1. CH3C(CH)(O)C(CH)CH2 adsorbed on Ru(10-11): rev-vdW-DF2 closest C(ads)–Ru(surf) contact 2.02 Å, closest O(ads)–Ru(surf) contact 2.08 Å, d_max(C-C) within the adsorbate 1.53 Å, intramolecular C–O bond length of the adsorbed species 1.48 Å